Simulation summary

r2SCAN+rVV10 run on silicon dangling bond back-bonded to three silicon atoms near the interface of SiO2 with Si(001) (model #3), 0.8 Å into the Si from interface 2, total charge 0, reaction: Si• + HF → Si-F + H (remark: one path at one site in one model; the released atom ends up bonded, not free; the products have a lower arrangement; not checked against measurements) finished: energy of the final state relative to the neutral dangling bond alone and HF in the gas = -0.62 eV
optB88-vdW on rev-vdW-DF2 geometries run on (111)-oriented germanium passivated with one hydrogen atom on each topmost atom, ordered monolayer of the alkene C12H7F17 (Ge-H* + R-CH=CH2 → Ge-CH2CH2R*, R = 1H,1H,2H,2H-perfluorodecyl), surface density 3.61 molecules per nm², 2 in each cell (remark: not checked against measurements) finished: reaction energy per molecule (from the uncoated surface and the gas, negative if favourable) = -2.46 eV
r²SCAN run on gallium monoarsenide, (V(As) + B(Ga)) complex, total magnetization (μB): 1 for q = 0, 0 for q = -1, metastable minimum for q = 0 (remark: the same atoms are lower as another defect; a lower electronic state was found; the pair isn't bound at some charges; such energies were too low in their lab check) finished: vertical photoionization energy (electron release from charge -1) = 0.59 eV, vertical emission energy if radiative (hole capture at charge -1) = 0.37 eV
rev-vdW-DF2 run on α-quartz SiO2(0001) with 9.7 geminal silanols per nm², band of the O-H stretch of hydrogen-bonded OH bonded to Si (the higher in wavenumber of 2 such; one mode per cell) at the reacting site after the step O-H* + SiMe3(NMe2) → O-SiMe3* + HNMe2, 1.4 nm² cell (remark: not checked against measurements; the product may have lower forms) finished: infrared intensity (per cell, field normal to the surface) = 0.9 km/mol
r²SCAN run on gallium mononitride, (V(Ga) + As(N)) complex, charge -3, atom: Ga with 3 N at 1.97 to 1.98 Å and 1 As at 2.32 Å, 2.3 Å from the defect finished: Bader charge of Ga (ground state) = 1.26 e, change in the Bader charge of Ga (from the perfect crystal) = -0.35 e
rev-vdW-DF2 run on W diffusion along the coincidence interface of Ru(0001) with two sheets of graphene, commensurate 13:16 surface cells, θ = 13.9°, ε(graphene) = -1%, -1% (remark: the same calculation in r2SCAN missed its lab check; an idealized interface) finished: segregation energy from its most stable site in bulk Ru (negative if bound) = -0.36 eV
PBEsol on HSE06 geometries run on 4H-carborundum (P63mc), (P(Si) + Cl(C)) complex, 4H polytype, charge +1, spin 1/2, on the hexagonal site of C and the hexagonal site of Si, about Cs symmetry, nucleus: P with 3 C at 1.81 Å and 3 Si at 2.47 Å, part of the defect, 4.25 Å from the atom with the most spin finished: net spin on the atom (in its Voronoi cell) = 0.000 electrons
r²SCAN run on monoclinic ZrO2 (P21/c), Al on Zr's site next to Y on Zr's site, charge -2, atom: Al with 6 O at 1.87 to 2.11 Å, part of the defect finished: Bader charge of Al (ground state) = 2.52 e
HSE run on monoclinic hafnium(IV) oxide (P21/c), (Li(i) + Ti(Hf)) complex, charge -1, spin 1, about C1 symmetry, nucleus: Ti with 7 O at 2.09 to 2.38 Å and 1 Li at 2.31 Å, part of the defect and with the most spin (remark: transition-metal guests' couplings missed their lab check; the orbital term is left out, and may be large) finished: axial ⁴⁷Ti hyperfine coupling b (A∥ = a + 2b) = -3.33 MHz
RPBE//r2SCAN+rVV10 run on clean Ir(100) surface after uptake of 3.4 Cl atoms/nm², lateral cell area of 1.18 nm² (remark: r2SCAN+rVV10 missed its lab check on level shifts) finished: work function = 5.22 eV, change in work function from the unmodified surface = -0.18 eV
HISS run on interstitial O atom near the interface of Al2O3 with GaN(0001), 0.2 Å into the amorphous Al2O3 from interface 2, the N face, (000-1), of GaN against Al2O3, bonded to 3 Al at charge 0, bonded to 4 Al at charge -2 (remark: one site in one model; the defect moves or rebonds away from this site; its depth differs with its charge; the same calculation in HSE06 missed its lab check) finished: transition level above valence band of GaN (0/-2) = 2.46 eV
non-spin-polarized r2SCAN+rVV10//rev-vdW-DF2 in VASP run on reaction CHCCHCC* → CHCCCC* + H* on RuAl(110) (remark: the same calculation in rev-vdW-DF2 missed its lab check; these minima needn't be the lowest) finished: forward barrier from the local minimum just before the transition state = 1.489 eV, reverse barrier from the local minimum just after the transition state = 0.654 eV